In₂GaAlO₆ (space group No. 146), -0.8% biaxial strain in the (0001) plane / WC (remark: doubtful) / directional harmonic mean hole mass ⟨1/mh*⟩⁻¹ 2.048 m_e
CdZnSn₂O₆ (space group No. 146), +3.6% shear strain between [0001] and [11-20] / DFT-PBE (remark: doubtful) / directional harmonic mean hole mass ⟨1/mh*⟩⁻¹ 2.443 m_e
GeSi₅N₈ (space group No. 6), -3% biaxial strain in the (001) plane / DFT-PBEsol (remark: doubtful) / directional harmonic mean hole mass ⟨1/mh*⟩⁻¹ 1.477 m_e
SnSiO₄ (space group No. 20) / PBE+D3(BJ) (remark: doubtful) / directional harmonic mean hole mass ⟨1/mh*⟩⁻¹ 3.810 m_e